Simulation summary

| Crystal | Symmetry | Theory | Remark | Energy of mixing ΔE_mix (reference states: SrMgSn and SrMgGa, both in space group Pnma) [meV per atom] |
|---|---|---|---|---|
| SnGaMg2Sr2 | Pmc21 | HSEsol | doubtful: it includes the strain energy of another functional's geometry | 8.862 |